First-principles data

lanthanum and tungsten co-doped Hf0.5Zr0.5O2, monoclinic P21/c polymorph, 12.5% and 6.25% of cation sites respectively, fully relaxed, single Hf13Zr13La4W2O64 SQS | r2SCAN (remark: not checked against measurements; the monoclinic phase is strongly distorted) | orientationally averaged ε_∞ 4.73
gas-phase dissociative ionization e⁻ + CF2=CFCH=CH2 → CH2CHCCF2 + F⁺ + 2 e⁻, parent molecule: 1,1,2-trifluoro-1,3-butadiene | PBE0-D3(BJ)//ωB97X-D3(BJ) | thermochemical reaction threshold ΔE(0 K) 22.14 eV
RuAl(110) (clean surface), C atom (bonded to 3 H and N) of intact adsorbed MeNH2, surface coverage 1.00 nm⁻² | RPBE ΔSCF on r²SCAN+rVV10 geometries (remark: its lab check passed, but had no case like this) | C 1s core-level binding energy relative to E_F (calibrated against one experimental peak) 285.98 eV
reaction Zr(N(CH3)2)4* + H* → Zr(N(CH3)2)3* + HN(CH3)2* on Si-terminated ZrSi2(021) (axes c < a < b) | rev-vdW-DF2 (remark: this method missed its lab check; the saddle is only one stage's, and another may be higher; a much lower path may exist; DFT didn't follow the whole path) | E_act vs. separately adsorbed reactants 1.44 eV
wurtzite GaN with Sc on 8.33% of the cation sites, (0001) film at -2% biaxial strain, one quasi-random Ga44Sc4N48 cell | r2SCAN (remark: not checked against measurements) | thickness-extensional coupling factor squared, k_t² 0.9 %
dissociation of adsorbed CHCHC into adsorbed CCHC and H on C-precovered Rh(111) (4.0 C atoms per nm²), 1.01 nm² of surface per periodic cell | r²SCAN+rVV10//rev-vdW-DF2 (remark: the same calculation in rev-vdW-DF2 missed its lab check on clean surfaces' barriers; the layer rearranges into a higher form than its reference, and a lower one may exist; the slab's lower magnetic state isn't used) | activation energy from the adsorbed reactant 0.77 eV | reverse activation energy relative to the separately adsorbed products 0.52 eV | transition-state energy relative to that on the clean surface, both referenced to the gas phase 0.70 eV
OH-terminated amorphous SiO2 (4.1 OH nm⁻²), Mo(C6H6)2 adsorbed on a full inhibitor layer of (dimethylamino)trimethylsilane (bound by SiMe3(NMe2) + H* → SiC3H9* + C2H7N; 2.8 per nm²), cell footprint 1.45 nm² | transition-state theory on optB88-vdW//r²SCAN+rVV10 (remark: not checked against measurements; a structure isn't fully relaxed; one patch of a glass that a learned potential made; the slab has a lower form; with estimated vibrations) | molecular desorption activation energy from the local Arrhenius slope at 250 °C 0.70 eV | log10 of the rate coefficient for molecular desorption in s⁻¹ at 150 °C 8.1 | log10 of the rate coefficient for molecular desorption in s⁻¹ at 250 °C 9.7 | log10 of the rate coefficient for molecular desorption in s⁻¹ at 350 °C 10.8
a-Si:H (10% H, H12Si108 cell), one CH4 molecule, at one cell's bottleneck, in a ring of 16 Si atoms, centred 1.46 Å from the nearest atom of the undisturbed glass, closest contact H to H 1.82 Å, at the transition state | r²SCAN+rVV10 (remark: a learned potential made the glass) | highest harmonic eigenfrequency of the guest with the glass immobilised 3200 cm⁻¹ | ω_harm of the guest (2nd highest mode, fixed host) 3160 cm⁻¹ | 3rd highest harmonic vibrational wavenumber of the guest in the rigid glass 3140 cm⁻¹ | harmonic wavenumber ν̃ of the 4th highest guest mode in a rigid glass matrix 3020 cm⁻¹ | harmonic wavenumber ν̃ of the 5th highest guest mode in a rigid glass matrix 1530 cm⁻¹ | harmonic wavenumber ν̃ of the 6th highest guest mode in a rigid glass matrix 1520 cm⁻¹
Si0.5Ge0.5(100)-(2×1), with one Cl on each dimer atom, etch step (*Ge)(*GeCl)(*Si)SiCl + HCl(g) → (*GeCl)(*Si)SiCl2 + *GeH (HCl breaking the Si-Ge back bond), 1.22 nm² cell | rev-vdW-DF2//r²SCAN+rVV10 (remark: r2SCAN+rVV10 missed its lab check on barriers; one random arrangement of the alloy) | activation barrier relative to the adsorbed state 1.51 eV | TS energy relative to separated reactants 1.36 eV | reverse barrier 1.09 eV | max_(i<j) (E_j − E_i) along the reaction path 1.51 eV
splitting of adsorbed Ta(CH3O)3(NH2) into adsorbed Ta(CH3O)3(NH) and one hydrogen adatom on the nitrogen-terminated (10-11) plane of epsilon-phase TaN | r²SCAN+rVV10//rev-vdW-DF2 (remark: the same calculation in rev-vdW-DF2 missed its lab check; a stray imaginary mode, so a lower structure may lie near) | activation energy from the adsorbed reactant 1.10 eV
melt-quenched amorphous InGaZnO4 (quench rate 3 K/ps), O atom (bonded to 2 In, 1 Ga and 1 Zn; 3.70 Å from the defect) at interstitial H (charge +1; as a hydroxyl; nearest metals Ga at 2.3 Å, In at 2.5 Å, In at 2.8 Å, In at 3.1 Å and Zn at 3.2 Å) | r2SCAN (remark: such values missed their lab check; a learned potential made the glass) | ¹⁷O QCC (C_Q) -3.71 MHz | asymmetry parameter η of the electric field gradient tensor 0.44
am-Ga2O3, H that isn't a hydroxyl's at an O vacancy holding one H (charge 0; with one electron trapped on metals) | LAK on r²SCAN geometries (remark: not checked against measurements; a learned potential made the glass; such forms are almost never the stable ones; some sites may ionize in a larger cell) | mean value of the isotropic ¹H hyperfine parameter over 23 sites 68 MHz | lowest ¹H A_iso among 23 sites -59 MHz | ¹H isotropic hyperfine parameter (upper end of the range over 23 sites) 303 MHz | 1σ spread in A_iso(¹H) across 23 sites 88 MHz | isotropic ¹H hyperfine coupling (mean over the 7 sites where it's bonded to 1 Ga) 110 MHz | isotropic ¹H hyperfine coupling (mean over the 13 sites where it's bonded to 2 Ga) 42 MHz